formula, space group, case, method, remark, result
F atom at the [1-210]-axis symmetric tilt grain boundary on the (10-12) plane of hcp Ru, -, one solute atom per 0.69 nm², RPBE, only its sign in r2SCAN was checked against measurements, Rice-Wang change in the work of separation per solute atom (negative if embrittling) (solute left where the cleavage finds it) -3.05 eV
Mo_Te point defect in suspended monolayer 2H-MoTe2, -, -, DFT-HSE06, -, most stable charge with Fermi level in mid gap 0.00 e; highest stable charge 1 e; lowest stable charge -1 e
reaction Al(CH3CH(CH2)CH3)2(iPr-amd)* → Al(CH3CH(CH2)CH3)(iPr-amd)* + CH3CH(CH2)CH3* on Al-terminated θ-CuAl2(001), -, "iPr-amd: N,N'-diisopropylacetamidinate", harmonic transition-state theory on r²SCAN+rVV10//rev-vdW-DF2, the same calculation in rev-vdW-DF2 missed its lab check on barriers, "log10 of the forward rate constant in s⁻¹ (200 °C) 1.4; log10 of the forward rate constant in s⁻¹ (300 °C) 3.1; log10 of the forward rate constant in s⁻¹ (400 °C) 4.3; log10 of the backward rate constant in s⁻¹ (300 °C, per site at unit coverages) 0.7; log10 of the reaction probability per collision from the gas (300 °C) -6.6"
decomposition of adsorbed CHCCHCHCHC to adsorbed CCHCHCHC and adsorbed CH on the Cu(111) surface, -, -, r²SCAN+rVV10//rev-vdW-DF2, not checked against measurements, reaction energy (each species adsorbed separately) 1.26 eV
Sb_Si substitutional defect at the (113) twin boundary in C54-type TiSi2, -, "substituting for Si 1.8 Å from the boundary plane, one solute atom per 0.72 nm², with a the shortest axis and c the longest", DFT-r2SCAN, not checked against measurements, segregation energy from a substitutional site in bulk TiSi2 (negative if bound) -0.41 eV
near-interface O vacancy with incorporated NH in model 2 of the a-SiO2/a-InGaZnO4 stack, -, 1.3 Å into the amorphous InGaZnO4 from interface 2, TASK, one site in one model; the glass itself may hold the carrier; the passivant doesn't stay bonded at the defect; includes a wider rearrangement of the stack; an unsure charge correction; the same calculation in HSE06 missed its lab check, transition level above valence band of amorphous InGaZnO4 (+4/+3) 0.48 eV
bare amorphous InGaZnO4, -, "C atom (in C6H16NSi; bonded to 3 H and C; one of 4 alike) of reacted SiH3(NiPr2) (split into C6H16NSi (on Ga and O) and H (on Zn)), coverage 0.86 per nm²", PBEsol ΔSCF on r²SCAN+rVV10 geometries, "its lab check passed, but had no case like this; one small patch, and a learned potential made the glass; other products may be lower", "core-level C 1s binding energy (from the vacuum level of the adsorbate-free surface, calibrated to one measured line) 290.70 eV"
monoclinic Mo2As3, C2/m, "r2SCAN structure, axes b < c < a", HSE06 + Boltzmann transport with a constant mean free path, the same calculation in r2SCAN missed its lab check; so anisotropic that a polycrystal's value can lie far from the mean, apparent carrier density from the size of the mean Hall coefficient at 295 K 0.706 ×10²² cm⁻³; Hall mobility at 295 K per nm of mean free path 2.01 cm²/(V s)
Si(100) 2×1 with both atoms of every dimer bearing one Cl, -, "etch step (*Si)2(*SiCl)Si• + Br2(g) → (*Si)2(*SiCl)SiBr + Br(g) (the dangling bond taking Br from Br2), 1.18 nm² cell", HSE06-D3(BJ)//r²SCAN+rVV10, not checked against measurements, desorption energy of the gaseous product 0.32 eV
gas-phase reaction HfCl3(OEt) → HfCl2(OEt) + Cl, -, -, r²SCAN-D4//PBE0-D3(BJ), not checked against measurements, bond dissociation enthalpy at 298 K 510.5 kJ/mol
cubic Y2O3, -, "In on the Y site, on the 8a site with 6 O neighbours at a mean 2.28 Å", r²SCAN with HSE06 band edges, the host's gap may be too narrow, transition level above valence band (0/-2) 4.81 eV; transition level below conduction band (0/-2) 0.84 eV
gas-phase reaction TaCp(CO)4 → Ta(CO)4 + Cp, -, -, CCSD(T)//PBE0-D3(BJ), not checked against measurements, reaction enthalpy at 298 K 525.4 kJ/mol
layered hexagonal (held flat) ZnO with Mg on 50% of the cation sites, -, "clamped to the wurtzite phase's (0001) plane at 0% biaxial strain, one quasi-random Zn24Mg24O48 cell", HSE06 on r²SCAN+rVV10 geometries, this method missed its lab check, theoretical band gap (counting any defect levels) 4.08 eV
amorphous hydrogenated silicon nitride (SiN:H) with 20 atomic percent hydrogen (simulation cell Si44N62H26), -, "one triplet O2 molecule, at one cell's bottleneck, in a ring of 7 Si and 7 N atoms, centred 1.27 Å from the nearest atom of the undisturbed glass, closest contact O to H 1.76 Å, at the transition state", r²SCAN+rVV10, "the glass is a bond-switching model; the search can miss sites where the gas takes an electron or reacts; for the intact gas, which may also react with the glass; the gas is partly an ion, which semilocal DFT favours; some of the gas's spin passes to the glass", Bader charge of the molecule -0.42 e; share of the free molecule's spin that stays on it 0.77; bond length in the molecule 1.281 Å; largest displacement of an atom of the glass 0.90 Å; strain energy of the glass 1.51 eV
bare W(110), -, "reaction Mo(NtBu)2(NMe2)2 → Mo(NtBu)2(NMe2)* + NMe2* (Mo(NtBu)2(NMe2)2 = bis(tert-butylimido)bis(dimethylamido)molybdenum) at a full inhibitor layer of butanethiol (bound by BuSH → C4H9* + S* + ½ H2; 2.7 per nm²), 1.48 nm² cell", rev-vdW-DF2//r²SCAN+rVV10, "not checked against measurements; the inhibitors move aside, over an unknown barrier", reaction energy (from the separated reactants to the adsorbed products) 0.24 eV
substitutional Ga atom in the topmost atomic layer of the stepped Mo(321) surface, -, -, BEEF-vdW on rescaled rev-vdW-DF2 geometries, the same calculation in rev-vdW-DF2 missed its lab check on pure metals, "substitution energy (Ga taken from gaseous GaH3 minus 3/2 H2, Mo returned to solid Mo) -2.94 eV; segregation energy (from the like site 4.0 Å deep, negative if this site is favored) -1.56 eV"